{"compound": "Mn6O11F", "space_group": "C2", "method": "r2SCAN+U", "elastic constant C46 [GPa]": 37.6}
{"compound": "ZnBa2S3", "space_group": "#62", "method": "r2SCAN+rVV10", "elastic constant C11 [GPa]": 70.8, "elastic constant C12 [GPa]": 36.2, "elastic constant C13 [GPa]": 32.2, "elastic constant C22 [GPa]": 87.0, "elastic constant C23 [GPa]": 26.9, "elastic constant C33 [GPa]": 89.9}
{"compound": "Ba3Rh2Sn4", "space_group": "C2/m", "method": "r2SCAN meta-GGA", "elastic constant C46 [GPa]": 1.2}
{"compound": "CoZnO3", "space_group": "#2", "method": "r2SCAN+U", "elastic constant C24 [GPa]": 14.3, "elastic constant C25 [GPa]": -13.3, "elastic constant C26 [GPa]": 3.7, "elastic constant C34 [GPa]": 0.0, "elastic constant C35 [GPa]": -11.5, "elastic constant C36 [GPa]": -2.6}
{"compound": "C9H7Mo2N7O6", "space_group": "P-1", "method": "r2SCAN+rVV10", "elastic constant C24 [GPa]": -1.6, "elastic constant C25 [GPa]": -5.0, "elastic constant C26 [GPa]": 0.8, "elastic constant C34 [GPa]": 13.1, "elastic constant C35 [GPa]": 22.0, "elastic constant C36 [GPa]": 3.8}
{"compound": "C19H16O2", "space_group": "#2", "method": "r2SCAN+rVV10", "elastic constant C44 [GPa]": 10.6, "elastic constant C55 [GPa]": 3.8, "elastic constant C66 [GPa]": 2.5, "elastic constant C14 [GPa]": 0.6, "elastic constant C15 [GPa]": -0.1, "elastic constant C16 [GPa]": 0.2}
{"compound": "UMgSr2O6", "space_group": "#14", "method": "r2SCAN meta-GGA", "elastic constant C11 [GPa]": 204, "elastic constant C12 [GPa]": 80.8, "elastic constant C13 [GPa]": 92.2, "elastic constant C22 [GPa]": 185, "elastic constant C23 [GPa]": 81.1, "elastic constant C33 [GPa]": 189}
{"compound": "RhPtCu2", "space_group": "C2/m", "method": "r2SCAN meta-GGA", "elastic constant C11 [GPa]": 341, "elastic constant C12 [GPa]": 133, "elastic constant C13 [GPa]": 140, "elastic constant C22 [GPa]": 381, "elastic constant C23 [GPa]": 170, "elastic constant C33 [GPa]": 340}
{"compound": "Pt3MnCa2Ge4", "space_group": "#115", "method": "r2SCAN meta-GGA", "elastic constant C11 [GPa]": 145, "elastic constant C12 [GPa]": 62.8, "elastic constant C13 [GPa]": 99.5, "elastic constant C33 [GPa]": 157, "elastic constant C44 [GPa]": 38.7, "elastic constant C66 [GPa]": 23.7}
{"compound": "CoCu3F8", "space_group": "#1", "method": "r2SCAN+U", "elastic constant C11 [GPa]": 111, "elastic constant C12 [GPa]": 41.6, "elastic constant C13 [GPa]": 53.9, "elastic constant C22 [GPa]": 91.2, "elastic constant C23 [GPa]": 32.9, "elastic constant C33 [GPa]": 146}
{"compound": "MnLa3O6", "space_group": "#36", "method": "r2SCAN+U", "elastic constant C44 [GPa]": 36.4, "elastic constant C55 [GPa]": 45.5, "elastic constant C66 [GPa]": 33.0}
{"compound": "Rh4Sn3P", "space_group": "Pm", "method": "r2SCAN meta-GGA", "elastic constant C46 [GPa]": -6.6}
{"compound": "InIr2Sr2Si", "space_group": "#99", "method": "r2SCAN meta-GGA", "elastic constant C11 [GPa]": 154, "elastic constant C12 [GPa]": 44.8, "elastic constant C13 [GPa]": 25.9, "elastic constant C33 [GPa]": 50.3, "elastic constant C44 [GPa]": 28.2, "elastic constant C66 [GPa]": 65.2}
{"compound": "Sr5Ba2", "space_group": "#12", "method": "r2SCAN meta-GGA", "elastic constant C46 [GPa]": 0.0}
{"compound": "V7Ru", "space_group": "I4/mmm", "method": "r2SCAN meta-GGA", "elastic constant C11 [GPa]": 278, "elastic constant C12 [GPa]": 210, "elastic constant C13 [GPa]": 162, "elastic constant C33 [GPa]": 324, "elastic constant C44 [GPa]": 31.3, "elastic constant C66 [GPa]": 104}
{"compound": "TiCl3", "space_group": "#2", "method": "r2SCAN+U+rVV10", "elastic constant C44 [GPa]": 6.4, "elastic constant C55 [GPa]": 5.6, "elastic constant C66 [GPa]": 18.4, "elastic constant C14 [GPa]": 0.0, "elastic constant C15 [GPa]": 1.4, "elastic constant C16 [GPa]": 0.0}
{"compound": "Ni3CrLa2As4", "space_group": "#115", "method": "r2SCAN meta-GGA", "elastic constant C11 [GPa]": 174, "elastic constant C12 [GPa]": 73.5, "elastic constant C13 [GPa]": 81.9, "elastic constant C33 [GPa]": 170, "elastic constant C44 [GPa]": 67.4, "elastic constant C66 [GPa]": 41.1}
{"compound": "Sc6C2S", "space_group": "#162", "method": "r2SCAN meta-GGA", "elastic constant C11 [GPa]": 190, "elastic constant C12 [GPa]": 43.4, "elastic constant C13 [GPa]": 24.2, "elastic constant C33 [GPa]": 155, "elastic constant C44 [GPa]": 12.5, "elastic constant C15 [GPa]": 10.9}
{"compound": "PtNiTaTi", "space_group": "#99", "method": "r2SCAN meta-GGA", "elastic constant C11 [GPa]": 263, "elastic constant C12 [GPa]": 182, "elastic constant C13 [GPa]": 163, "elastic constant C33 [GPa]": 302, "elastic constant C44 [GPa]": 107, "elastic constant C66 [GPa]": 116}
{"compound": "VMn3S6", "space_group": "#146", "method": "r2SCAN meta-GGA", "elastic constant C15 [GPa]": 2.0}
{"compound": "C10H12O4S", "space_group": "#4", "method": "r2SCAN+rVV10", "elastic constant C44 [GPa]": 8.8, "elastic constant C55 [GPa]": 6.9, "elastic constant C66 [GPa]": 8.3, "elastic constant C15 [GPa]": 2.9, "elastic constant C25 [GPa]": -1.0, "elastic constant C35 [GPa]": 2.3}
{"compound": "Al3Ni2Y", "space_group": "#191", "method": "r2SCAN meta-GGA", "elastic constant C11 [GPa]": 215, "elastic constant C12 [GPa]": 75.4, "elastic constant C13 [GPa]": 68.2, "elastic constant C33 [GPa]": 258, "elastic constant C44 [GPa]": 83.1}
{"compound": "CuLi6B4O10", "space_group": "#1", "method": "r2SCAN meta-GGA", "elastic constant C24 [GPa]": 1.8, "elastic constant C25 [GPa]": -1.6, "elastic constant C26 [GPa]": -37.3, "elastic constant C34 [GPa]": -19.9, "elastic constant C35 [GPa]": 6.4, "elastic constant C36 [GPa]": -6.9}
{"compound": "Ru2Si", "space_group": "#62", "method": "r2SCAN meta-GGA", "elastic constant C11 [GPa]": 380, "elastic constant C12 [GPa]": 198, "elastic constant C13 [GPa]": 200, "elastic constant C22 [GPa]": 444, "elastic constant C23 [GPa]": 235, "elastic constant C33 [GPa]": 454}